Simulation summary

alpha-quartz silica, complex of aluminum replacing silicon and nitrogen replacing oxygen, charge +1, spin 1/2, about C1 symmetry, nucleus: O with 2 Si at 1.59 to 1.63 Å, 2.73 Å from the atom with the most spin
functional: r2SCAN on HSE06 geometries
remark: in a test radical the isotropic part was over 25% off the all-electron value
isotropic ¹⁷O hyperfine coupling a: -6.43 MHz
axial ¹⁷O hyperfine coupling b (A∥ = a + 2b): -4.60 MHz